Calculations on half-Heusler CuCdSb with LDA yield a cell volume per atom of 19.8 Å3/atom.